According to HSE06, Sb$_{2}$ScTi$_{2}$Zr (I4mm) has a mean density of states in a window of roughly ±0.2 eV centred on E$_{F}$ of 0.568 states/eV per atom, a polycrystalline shear modulus in the Voigt-Reuss-Hill approximation of 61.00 GPa, an aggregate Young's modulus Y (VRH) of 155.3 GPa, an elastic modulus C$_{11}$ of 160.2 GPa, an elastic modulus C$_{12}$ of 91.72 GPa and an elastic modulus C$_{13}$ of 80.25 GPa. According to LDA, CSiW$_{2}$ (Imm2) has a mean density of states in a window of roughly ±0.2 eV centred on E$_{F}$ of 0.251 states/eV per atom and an average band velocity magnitude at E$_{F}$ of 4.538 10⁵ m/s. According to HSE06, SnSeTe (P-3m1) (on the lattice of PtSeTe) has a mean density of states in a window of roughly ±0.2 eV centred on E$_{F}$ of 0.287 states/eV per atom. At the HSE12 level, C$_{2}$Ca$_{2}$La (R$\bar{3}$m) (lattice fixed to that of Ca$_{2}$LaN$_{2}$) shows a mean density of states in a window of roughly ±0.2 eV centred on E$_{F}$ of 0.683 states/eV per atom. At the OFR2 level, Bi$_{2}$Hf$_{3}$ (R$\bar{3}$m) shows a mean density of states in a window of roughly ±0.2 eV centred on E$_{F}$ of 0.586 states/eV per atom. At the r2SCAN+D3(BJ) level, γ-CuTi (P4/nmm) shows a mean density of states in a window of roughly ±0.2 eV centred on E$_{F}$ of 0.568 states/eV per atom and an average band velocity magnitude at E$_{F}$ of 4.024 10⁵ m/s. At the PBEsol level, AgAl$_{7}$ (Cmmm) (remark: doubtful) shows a mean density of states in a window of roughly ±0.2 eV centred on E$_{F}$ of 0.330 states/eV per atom. According to HSE06, Cr$_{2}$Ti$_{3}$ (R$\bar{3}$m) (lattice fixed to that of Ti$_{3}$Mo$_{2}$) has a mean density of states in a window of roughly ±0.2 eV centred on E$_{F}$ of 0.391 states/eV per atom. At the HSE06 level, La3AlO (Pm-3m) (+2.25% shear strain between [110] and [001]) shows a mean density of states in a window of roughly ±0.2 eV centred on E$_{F}$ of 0.391 states/eV per atom, an energy relative to the unstrained structure of 1.541 meV/atom and a stress in shear of 0.875 GPa. According to PBEsol, AlMo$_{3}$V$_{4}$ (Fmmm) has a mean density of states in a window of roughly ±0.2 eV centred on E$_{F}$ of 0.757 states/eV per atom, a polycrystalline shear modulus in the Voigt-Reuss-Hill approximation of 82.02 GPa, an aggregate Young's modulus Y (VRH) of 218.7 GPa, a ν$_{H}$ of 0.333, a v$_{L}$ (polycrystal) of 6.543 km s⁻¹ and a transverse acoustic velocity v$_{T}$ in polycrystalline form of 3.271 km s⁻¹. According to PBEsol, Ru$_{2}$VZn (P4/mmm) (pressure: 4 GPa) has a mean density of states in a window of roughly ±0.2 eV centred on E$_{F}$ of 0.669 states/eV per atom and an average band velocity magnitude at E$_{F}$ of 3.557 10⁵ m/s. According to PBEsol, AuHf$_{3}$Ru$_{2}$ (P4/mmm) (lattice fixed to that of Hf$_{3}$Ru$_{2}$Cu) has a mean density of states in a window of roughly ±0.2 eV centred on E$_{F}$ of 0.480 states/eV per atom.